## Zr at the Σ3 (111)[1-10] symmetric tilt grain boundary in fcc Al, one solute atom per 0.83 nm²
r2SCAN results
remark: not checked against measurements; may depend on the cell's size
energy change on moving the solute from a substitutional site in bulk Al to its most stable site on either fracture surface: 0.00 eV